At the DFT (r2SCAN) level, a (0001)-oriented surface of Ca₃GeN₃ (R3̄, rhombohedral) (terminated by 3 Ca, with GeN₃ beneath) shows an average surface stress (f_xx + f_yy)/2 (positive in tension) of -0.5 N/m. According to r2SCAN+rVV10, the (101) surface of Cu2AuGaTe4 (I-42m) (ending in half a plane of Au over Te) has an average surface stress (f_xx + f_yy)/2 (positive in tension) of 0.8 N/m. At the DFT (r2SCAN) level, a (2 1 0)-oriented surface of FeCoP (Pnma, orthorhombic) (P-terminated, with Fe beneath) shows an average surface stress (f_xx + f_yy)/2 (positive in tension) of 2.4 N/m. At the DFT (r2SCAN) level, a (1 0 3)-oriented surface of BaZn₂Si₂ (I4/mmm, tetragonal) (Zn-terminated, with Si beneath) shows an average surface stress (f_xx + f_yy)/2 (positive in tension) of 1.6 N/m. At the DFT (r2SCAN) level, a (1 0 0)-oriented surface of TiNbIr₂ (P4/mmm, tetragonal) (terminated by a half-occupied layer of Ir, with TiNb beneath) shows an average surface stress (f_xx + f_yy)/2 (positive in tension) of 2.9 N/m. At the DFT (r2SCAN) level, the (31-2) surface of Mo3Al8 (C2/m) (ending in Mo3Al8 over Mo3Al8) shows an average surface stress (f_xx + f_yy)/2 (positive in tension) of 3.1 N/m. At the DFT (r2SCAN) level, a (1 1 0)-oriented surface of Sr₃Zr₂O₇ (I4/mmm, tetragonal) (terminated by a half-occupied layer of O, with Sr₃Zr₂O₃ beneath) shows an average surface stress (f_xx + f_yy)/2 (positive in tension) of 1.4 N/m. At the r2SCAN+rVV10 level, a (1 1 0)-oriented surface of SnGeO₃ (P2₁/c, monoclinic) (Sn-terminated, with 2 O beneath) shows an average surface stress (f_xx + f_yy)/2 (positive in tension) of 0.3 N/m. According to DFT (r2SCAN), the (01-1) surface of Bi6RuO12 (P-1) (ending in Bi over O and O) has an average surface stress (f_xx + f_yy)/2 (positive in tension) of 0.4 N/m. According to DFT (r2SCAN), a (0 0 1)-oriented surface of SrMg₂Ag (Cmcm, orthorhombic) (Mg-terminated, with SrAg beneath) has an average surface stress (f_xx + f_yy)/2 (positive in tension) of 0.1 N/m. According to DFT (r2SCAN), a (0 0 1)-oriented surface of K₂PdS₈O₂₆ (P1̄, triclinic) (O-terminated, with O and K beneath) has an average surface stress (f_xx + f_yy)/2 (positive in tension) of 0.0 N/m. According to DFT (r2SCAN), a (1 0 0)-oriented surface of pyrite-type manganese diselenide (Pa3̄, cubic) (Se-terminated, with Mn beneath) has an average surface stress (f_xx + f_yy)/2 (positive in tension) of 1.1 N/m. According to DFT (r2SCAN), a (0 0 1)-oriented surface of La₂Au (Pnma, orthorhombic) (La-terminated, with LaAu beneath) has an average surface stress (f_xx + f_yy)/2 (positive in tension) of 0.8 N/m. According to r2SCAN+rVV10, the (112) surface of CaSn4Te5 (I4/mmm) (ending in half a plane of CaTe over SnTe) has an average surface stress (f_xx + f_yy)/2 (positive in tension) of -0.1 N/m. According to r2SCAN+rVV10, a (1 0 0)-oriented surface of hafnium tritelluride (P2₁/m, monoclinic) (Te-terminated, with Hf beneath) has an average surface stress (f_xx + f_yy)/2 (positive in tension) of -0.1 N/m. According to DFT (r2SCAN), the (001) surface of Sr2ZrTaO6 (C2/m) (ending in half a plane of Ta over 2 O) has an average surface stress (f_xx + f_yy)/2 (positive in tension) of 0.1 N/m.